Calculated properties

When the reaction [C4H10O3P]* + Ru(dmbd)(CO)3 → [C4H10O3P]Ru(dmbd)(CO)2* + CO (Ru(dmbd)(CO)3 = tricarbonyl(2,3-dimethylbutadiene)ruthenium) at a full inhibitor layer of butylphosphonic acid (bound by BuPO3H2 + OH* → PC4H10O3* + H2O; 3.4 per nm²), less one molecule per cell, on amorphous SiO2 with 4.1 OH per nm² (1.45 nm² cell, gas at 10 Pa) is calculated with transition-state theory on HSE06-D3(BJ)//r2SCAN+rVV10 (remark: not checked against measurements; a higher saddle may lie on the way; an unconfirmed saddle; one patch of a glass that a learned potential made; the reference layer relaxed to a lower form; the slab has a lower form; with estimated vibrations), the log10(r$_{net}$ / s⁻¹) per site at 150 °C, competing reactions neglected is -13.1, the log10(r$_{net}$ / s⁻¹) per site at 250 °C, competing reactions neglected is -10.8 and the log10(r$_{net}$ / s⁻¹) per site at 350 °C, competing reactions neglected is -9.2.

When the reaction N-H* + Ru(EtCp)2 → N-Ru(EtCp)* + EtCpH (Ru(EtCp)2 = bis(ethylcyclopentadienyl)ruthenium) at a full inhibitor layer of acetylacetone (enol) (bound by Hacac + NH2* → C5H7O2* + NH3; 3.4 per nm²), less one molecule per cell, on amorphous Si$_3$N$_4$ surface with 4.3 NH$_2$ nm⁻² and 4.3 NH nm⁻² (supercell area 1.16 nm², p$_{gas}$ = 10 Pa) is calculated with transition-state theory on r2SCAN+rVV10 (remark: not checked against measurements; its edge-sharing tetrahedra may be unusually reactive; one patch of a glass that a learned potential made; the slab has a lower form; with estimated vibrations), the log10(r$_{net}$ / s⁻¹) per site at 150 °C, competing reactions neglected is -31.1, the log10(r$_{net}$ / s⁻¹) per site at 250 °C, competing reactions neglected is -25.4 and the log10(r$_{net}$ / s⁻¹) per site at 350 °C, competing reactions neglected is -21.6.

We ran transition-state theory on optB88-vdW//r2SCAN+rVV10 on the reaction AcOH → OAc* + H* (by O-H scission; AcOH = acetic acid) on bare Ru(0001) (1.01 nm² cell, gas at 10 Pa) (remark: r2SCAN+rVV10 missed its lab check on sticking probabilities; assumes that the H is carried off; with estimated vibrations) and found that its log10(r$_{net}$ / s⁻¹) per site at 150 °C, competing reactions neglected is 4.5, its log10(r$_{net}$ / s⁻¹) per site at 250 °C, competing reactions neglected is 4.5, its log10(r$_{net}$ / s⁻¹) per site at 350 °C, competing reactions neglected is 4.4 and its log10(r$_{net}$ / s⁻¹) per site at 450 °C, competing reactions neglected is 4.3.

When the reaction [C2H3O2]* + MoO2Cl2 → Cl* + [C2H3O2]MoO2Cl* at a full inhibitor layer of acetic acid (bound by AcOH + OH* → C2H3O2* + H2O; 5.4 per nm²), less one molecule per cell, on amorphous Al$_2$O$_3$ with 7.2 OH/nm² (supercell area 1.11 nm², p$_{gas}$ = 10 Pa) is calculated with transition-state theory on ωB97M-V//r2SCAN+rVV10 (remark: not checked against measurements; one patch of a glass that a learned potential made; the product can fall back, so it assumes a further step that takes 1 s; the reference layer relaxed to a lower form; the slab has a lower form; with estimated vibrations), the log10(r$_{net}$ / s⁻¹) per site at 250 °C, competing reactions neglected is -11.2, the log10(r$_{net}$ / s⁻¹) per site at 400 °C, competing reactions neglected is -11.8 and the log10(r$_{net}$ / s⁻¹) per site at 550 °C, competing reactions neglected is -12.2.